Calculated properties

RPBE predicts that an O vacancy near the interface of orthorhombic HfO2(100) on amorphous SiO2 (1.8 Å into the orthorhombic HfO2 from interface 1, total charge 0, reaction: the O vacancy + H2 → 2 H on its cations) (remark: one path at one site in one model; an end point may not be fully relaxed; the path dips below its end; not checked against measurements) has a ΔE = E_final − E_initial of -0.90 eV.
RPBE predicts that the •Si≡C3 defect near the Al2O3/4H-SiC(0001) interface (0.8 Å into the 4H-SiC from interface 1, the Si face, (0001), of 4H-SiC against Al2O3, total charge 0, reaction: Si• + NH3 → Si-NH2 + H) (remark: one path at one site in one model; an end point may not be fully relaxed; the path dips below its start; not checked against measurements) has a ΔE = E_final − E_initial of -0.61 eV.